1. pentatitanium trisilicide (P6₃/mcm, hexagonal), Cl bound to the Ti vacancy, lowest-energy Ti site: r²SCAN (remark: not checked against measurements; includes the vacancy's move to another kind of site; a site further from the vacancy may bind it more) base-10 logarithm of the number of vacancies per host atom needed to bind half of the chlorine atoms at 100 °C -1.9, base-10 logarithm of the number of vacancies per host atom needed to bind half of the chlorine atoms at 400 °C -1.7, base-10 logarithm of the number of vacancies per host atom needed to bind half of the chlorine atoms at 800 °C -1.7
2. trinickel silicide (Pm3̄m, cubic), Cl bound to the Ni vacancy: RPBE on rescaled r2SCAN geometries (remark: not checked against measurements; the small cell strains the interstitial, raising its energy) base-10 logarithm of the number of vacancies per host atom needed to bind half of the chlorine atoms at 100 °C -49.5, base-10 logarithm of the number of vacancies per host atom needed to bind half of the chlorine atoms at 400 °C -27.2, base-10 logarithm of the number of vacancies per host atom needed to bind half of the chlorine atoms at 800 °C -16.8
3. gold (Fm3̄m, cubic), Cl–vacancy complex: RPBE on rescaled r2SCAN geometries (remark: not checked against measurements; the small cell strains the interstitial, raising its energy) base-10 logarithm of the number of vacancies per host atom needed to bind half of the chlorine atoms at 100 °C -28.5, base-10 logarithm of the number of vacancies per host atom needed to bind half of the chlorine atoms at 400 °C -16.0, base-10 logarithm of the number of vacancies per host atom needed to bind half of the chlorine atoms at 800 °C -10.2
4. platinum dialuminide (Fm3̄m, cubic), Cl bound to the Al vacancy: r²SCAN (remark: not checked against measurements; the lowest interstitial has a host atom off its site, which may take a high barrier to reach; in the undisturbed crystal it would dissolve less, bind to vacancies much more strongly and perhaps move faster) base-10 logarithm of the number of vacancies per host atom needed to bind half of the chlorine atoms at 100 °C -8.1, base-10 logarithm of the number of vacancies per host atom needed to bind half of the chlorine atoms at 400 °C -4.3, base-10 logarithm of the number of vacancies per host atom needed to bind half of the chlorine atoms at 800 °C -2.6